DFT results

| crystal | space group | case | functional | remark | result |
|---|---|---|---|---|---|
| HfZrO4 | Cmmm | +1.5% biaxial strain in the (001) plane | GW (G0W0 from PBE) | - | calculated Eg (direct) 5.032 eV |
| α-germanium | - | - | AM05 | doubtful: it includes the strain energy of another functional's geometry | relative energy vs. the Pm-3m polymorph -205.7 meV/atom |